DFT results

According to r2SCAN+SOC, monoclinic Tl₃In₂I₅ (#12) (remark: doubtful: it includes the strain energy of another functional's geometry) has a ΔHf of -0.72 eV atom⁻¹.
At the optB86b-vdW level, rhombohedral Pb₆CdSTe₆ (#160) (remark: doubtful: it includes the strain energy of another functional's geometry) shows a ΔHf of -0.41 eV atom⁻¹.
According to LDA, trigonal NbTaS₃Te (#156) has a ΔHf of -0.99 eV atom⁻¹.
At the r²SCAN level, orthorhombic Zr₄V₄Al₃Ga (#38) shows a ΔHf of -0.30 eV atom⁻¹.